DFT (r2SCAN) gives AgAu3Si (space group Amm2) an average QTAIM atomic volume of Ag of 17.9 Å^3, an average QTAIM atomic volume of Au of 21.3 Å^3 and an average QTAIM atomic volume of Si of 11.2 Å^3.

DFT (r2SCAN) predicts that Chevrel-phase YbMo6S8 has an electric field gradient Vzz at Mo of 3.38 ×10²¹ V/m², a Mo quadrupolar asymmetry parameter ηQ of 0.85, an absolute value of the nuclear quadrupole coupling constant of molybdenum of 1.80 MHz and a highest nuclear quadrupole resonance frequency of molybdenum of 0.487 MHz.